Crystal; System; Functional; Remark; Result
clean NiAl(110) slab; "surface Al atom (bonded to 6 Ni and 4 Al, and to Ga of the adsorbate; level with the adsorbate-free surface's top heavy atom) beside reacted GaEt3 (split into C4H10Ga (on Al and Ni) and C2H5 (on Al and Ni)), coverage 1.08 per nm²"; r²SCAN ΔSCF on r²SCAN+rVV10 geometries; "its lab check passed, but had no case like this; other products may be lower"; "Al 2p3/2 binding energy shift relative to the substrate peak 0.06 eV; initial-state part of BE(Al 2p3/2) − BE(substrate Al 2p3/2) 0.28 eV; final-state (screening) contribution to the Al 2p3/2 binding energy shift from the substrate line -0.22 eV"
amorphous Al2O3 with 7.2 OH groups/nm²; Al atom (bonded to 2 C and Cl, and to O of the surface) of intact adsorbed AlMe2Cl, coverage 0.90 per nm²; HSE06 ΔSCF on r²SCAN+rVV10 geometries; "not checked against measurements; one small patch, and a learned potential made the glass; the surface is metastable, as it has a lower form; a bond of the surface opens"; chemical shift of the aluminum 2p3/2 binding energy relative to aluminum bound to 2 C and Cl in vapour-phase dimethylaluminium chloride -2.02 eV
bare RuAl(110); "surface Al atom (bonded to 6 Ru and 4 Al, and to I of the adsorbate; level with the adsorbate-free surface's top heavy atom) beside reacted SiH2I2 (split into SiH (on Ru), H (on Ru), I (on Ru) and I (on Al and Ru)), coverage 1.00 per nm²"; RPBE ΔSCF on r²SCAN+rVV10 geometries; "its lab check passed, but had no case like this; other products may be lower"; Al 2p3/2 binding energy shift relative to the substrate peak 0.71 eV
clean AlN(10-10) slab; "surface Al atom (bonded to 3 N, and to Cl of the adsorbate; 0.1 Å above the adsorbate-free surface's top heavy atom) beside reacted SiMe3Cl (split into C3H9Si (on Al and N) and Cl (on Al)), coverage 1.08 per nm²"; PBEsol ΔSCF on r²SCAN+rVV10 geometries; "its lab check passed, but had no case like this; other products may be lower"; Al 2p3/2 binding energy shift relative to the substrate peak 0.99 eV